DFT results

* alpha-quartz O2Si, carbon substituting for oxygen (C_O), most stable configuration of each charge state: r2SCAN (remark: not checked against measurements) double acceptor level (-/2-) above Ev 4.80 eV, pressure coefficient of the (-1/-2) transition level relative to the valence band maximum -28 meV/GPa, pressure coefficient of the (-1/-2) transition level relative to the conduction band, as depth below the CBM 121 meV/GPa